First-principles data

Crystal; Symmetry; System; Theory; Remark; Theoretical band gap [eV]; experiment
Cd3Hg2STe4; R3m, no. 160; -; AM05; -; 0.0; -
Zr2AgNi3In2; P-4m2, no. 115; +1.5% axial strain in the [001] direction; SOGGA11; -; 0.0; -
CsAgC2; P42/mmc; -; HSE06 hybrid DFT; -; 3.6; -
PbGe2SSe2; Imm2; at 4 GPa; LAK; -; 0.7; -
NbSn2S6; P-31m, no. 162; -; MS2; doubtful: a missing or small moment may come from starting with too little spin, or none; 0.0; -
Ag2CuSnTe4; Aem2; -; DFT-LDA; -; 0.0; -
Hf2IrGa3; R-3m, no. 166; -; OFR2; -; 0.0; -
LuZnGe; P63/mmc, no. 194; -; PBEsol+SOC; -; 0.0; -
TiVRh; P2/c; -; HSE06 hybrid DFT; -; 0.0; -
C4H12Ge; Pnma, no. 62; in the unit cell of C4H12Si; HSE06+D3(BJ); -; 6.9; -
sphalerite-type CdSe; -; -; DD-RSH-CAM; -; 1.6; band gap 1.7 eV (sphalerite, 300 K, direct)
RhPt8; I4/mmm, no. 139; +1.5% strain along [001], no Poisson relaxation; HSE06 hybrid DFT; -; 0.0; -
Hf2ZrTi3Ge2Si; Amm2, no. 38; in the unit cell of ZrNb2Ti3Ge2Si; vdW-DF-cx; -; 0.0; -
Zr27O49; P3m1, no. 156; biaxially strained by +1.6% in the (11-20) plane; HSE12; -; 0.4; -
Fe6In2SnPb3; Imm2; -; optB86b-vdW; not the ground state; 0.0; -
Ag2SnSSe2; Cmc21, no. 36; applied [010]–[100] shear of +3.38%; B3PW91; -; 1.2; -
CoCrRhSe4; Cm, no. 8; UUD spin structure; r2SCAN meta-GGA; -; 0.0; -
Mg2HgCdSe4; P3m1; -; WC; -; 0.5; -
C20H16; P-1; at 1.5 GPa; HSE06+D3; -; 3.7; -
C5H6N2O4; P-1, no. 2; biaxially strained by +3% in the (010) plane; r2SCAN+D3(BJ); -; 3.6; -
MgCd2Zn2O5; I-4m2; -0.8% biaxial strain in the (001) plane; HSE06 hybrid DFT; -; 1.9; -
Hf2Te; Cmcm, no. 63; in the unit cell of Ti2Te; HSE06 hybrid DFT; -; 0.0; -
CoGa2O6; Pnnm, no. 58; ferromagnetic; DFT (PBEsol); -; 0.0; -
Sb5Ga3As8; Pmm2, no. 25; -; HSE06 hybrid DFT; -; 0.0; -